Computed values

[r2SCAN+rVV10] Rb₃Ho₃ThTe₈ (R3̄m, No. 166): d_NN(Ho–Te) = 3.07 Å, d_NN(Th–Te) = 3.15 Å, d_NN(Rb–Te) = 3.62 Å
[DFT-r2SCAN] Dy₂AuAl₆Si₄ (R3̄m, No. 166): position of the reflectivity dip = 480 nm, reflectance R(λ_dip) = 47 %
[DFT-r2SCAN] Fe2CoNi8 (C2/m): enthalpy of formation = -0.05 eV per atom
[DFT-r2SCAN] CeNi2Zn (P63/mmc): magnetization = 0.035 T, spin polarisation at the Fermi level = 17 %